{"formula": "MnWAl2", "sg": "P4/mmm", "case": "on the lattice of MnFeAl2", "xc": "PBE", "mean distance to the closest neighbouring atom [Å]": 2.531, "mean distance d_avg of the 8 nearest atoms from the W site [Å]": 2.531}
{"formula": "RuCu3", "sg": "P4/mmm", "case": "+1.5% shear, axes [110] and [001]", "xc": "PBEsol", "mean distance to the closest neighbouring atom [Å]": 2.516, "shortest Cu nearest-neighbour distance [Å]": 2.511, "longest Cu bond length in the first coordination shell [Å]": 2.658}
{"formula": "BaSrRu2O6", "sg": "Amm2", "case": "+1% axial strain along [001] at fixed cross-section", "xc": "PBEsol", "mean distance to the closest neighbouring atom [Å]": 2.114, "shortest Ru nearest-neighbour distance [Å]": 1.937, "longest Ru bond length in the first coordination shell [Å]": 2.047}
{"formula": "Ca2CdNiO6", "sg": "P4/mmm", "case": "lattice parameters set to Ca2CuNiO6 values", "xc": "PBEsol", "mean distance to the closest neighbouring atom [Å]": 1.959, "mean distance d_avg of the 6 nearest atoms from the Cd site [Å]": 1.914}
{"formula": "InAlSb2", "sg": "P3m1", "case": "+1% biaxial strain in the (0001) plane, other dimensions held", "xc": "PBEsol", "mean distance to the closest neighbouring atom [Å]": 2.726, "shortest Sb nearest-neighbour distance [Å]": 2.686, "longest Sb bond length in the first coordination shell [Å]": 2.836}
{"formula": "Sr2ZrPbO6", "sg": "P4/mmm", "case": "lattice parameters set to Sr2ZrRuO6 values", "xc": "PBEsol", "mean distance to the closest neighbouring atom [Å]": 2.166, "mean distance d_avg of the 6 nearest atoms from the Pb site [Å]": 2.020}
{"formula": "cubic SrTiO3", "sg": "Pm-3m", "case": "+4.5% biaxial strain in the (001) plane, other dimensions held", "xc": "PBEsol", "mean distance to the closest neighbouring atom [Å]": 2.157, "shortest Sr nearest-neighbour distance [Å]": 2.817, "longest Sr bond length in the first coordination shell [Å]": 2.879}
{"formula": "ZrCl4", "sg": "P2/c", "case": "+1.2% shear strain between [001] and [010]", "xc": "PBE+D3(BJ)", "mean distance to the closest neighbouring atom [Å]": 2.392, "shortest Cl nearest-neighbour distance [Å]": 2.322, "longest Cl bond length in the first coordination shell [Å]": 2.678}
{"formula": "shandite-type Co3InSnS2", "case": "+2.25% shear, axes [11-20] and [0001]", "xc": "PBE", "mean distance to the closest neighbouring atom [Å]": 2.311, "shortest S nearest-neighbour distance [Å]": 2.159, "longest S bond length in the first coordination shell [Å]": 2.173}
{"formula": "RbSn2P3O12", "sg": "R-3", "case": "+1.6% axial strain along [0001] at fixed cross-section", "xc": "r2SCAN", "mean distance to the closest neighbouring atom [Å]": 1.665, "shortest Sn nearest-neighbour distance [Å]": 2.032, "longest Sn bond length in the first coordination shell [Å]": 2.051}
{"formula": "W3Mo2Si10", "sg": "Fmmm", "case": "+3.6% shear, axes [100] and [001]", "xc": "r2SCAN", "mean distance to the closest neighbouring atom [Å]": 2.587, "shortest Si nearest-neighbour distance [Å]": 2.573, "longest Si bond length in the first coordination shell [Å]": 2.634}
{"formula": "Al5P3Sb2", "sg": "R3m", "case": "on the lattice of Al5P3As2", "xc": "PBE", "mean distance to the closest neighbouring atom [Å]": 2.382, "mean distance d_avg of the 4 nearest atoms from the Sb site [Å]": 2.533}